Simulation summary

HSE06 on r2SCAN+rVV10 geometries run on 6-layer MoS₂ stacked AbA BcB CaC BcB CaC BcB from bottom to top, stacking sequence read from the bottom up, capital letters denote anions (remark: not checked against measurements) finished: average electrostatic potential at the atoms of layer 2 relative to those of layer 1 (layers numbered from the bottom) = -42.8 mV, average electrostatic potential at the atoms of layer 3 relative to those of layer 2 (layers numbered from the bottom) = -50.0 mV, average electrostatic potential at the atoms of layer 4 relative to those of layer 3 (layers numbered from the bottom) = 49.9 mV, average electrostatic potential at the atoms of layer 5 relative to those of layer 4 (layers numbered from the bottom) = -49.9 mV, average electrostatic potential at the atoms of layer 6 relative to those of layer 5 (layers numbered from the bottom) = 41.8 mV
rev-vdW-DF2 run on 6-layer AbACaCAbABcBCaCAbA WS₂, stacking sequence read from the bottom up, capital letters denote anions (remark: not checked against measurements) finished: average electrostatic potential at the atoms of layer 2 relative to those of layer 1 (layers numbered from the bottom) = 68.4 mV, average electrostatic potential at the atoms of layer 3 relative to those of layer 2 (layers numbered from the bottom) = -60.6 mV, average electrostatic potential at the atoms of layer 4 relative to those of layer 3 (layers numbered from the bottom) = -61.1 mV, average electrostatic potential at the atoms of layer 5 relative to those of layer 4 (layers numbered from the bottom) = -61.2 mV, average electrostatic potential at the atoms of layer 6 relative to those of layer 5 (layers numbered from the bottom) = -68.8 mV